Simulation summary

Crystal	Space group	System	Method	Distance between the Mo-S neighbours that the load stretches most (at 0% tensile strain) [Å]	Distance between the Mo-S neighbours that the load stretches most (at 1% tensile strain) [Å]	Distance between the Mo-S neighbours that the load stretches most (at 2.5% tensile strain) [Å]	Distance between the Mo-S neighbours that the load stretches most (at 5% tensile strain) [Å]	Distance between the Mo-S neighbours that the load stretches most (at 7.5% tensile strain) [Å]	Distance between the Mo-S neighbours that the load stretches most (at 10% tensile strain) [Å]
MoS2	P63/mmc	2H polytype, [2-1-10] uniaxial tension, all other stress components zero	r²SCAN+rVV10	2.404	2.409	2.418	2.433	2.448	2.463